amorphous In-Zn-O with In:Zn = 1:1, O atom (neighbours Zn at 1.84 Å (which has 4 O), Zn at 1.86 Å (4 O), In at 2.05 Å (5 O); 3.91 Å from the defect) at interstitial H (charge -1; as H on metal; nearest metals Zn at 1.6 Å, In at 2.0 Å, Zn at 2.4 Å, Zn at 2.7 Å and Zn at 3.1 Å)
functional: LAK on r2SCAN geometries
remark: such values missed their lab check; a learned potential made the glass; usually not the lowest form at this charge; includes a lasting rearrangement of the glass
quadrupole coupling C_Q of ¹⁷O: 4.15 MHz
field-gradient asymmetry η: 0.56

amorphous multicomponent oxide with In, Ga and Zn cations in a mole ratio of 1:4:1, Ga atom (bonded to 4 O at 1.82 to 1.85 Å), quenched sample no. 6, free of defects
functional: HSE06 on r2SCAN geometries
remark: such values missed their lab check; a learned potential made the glass; the sign means little, as η is near 1
quadrupole coupling C_Q of ⁷¹Ga: -9.4 MHz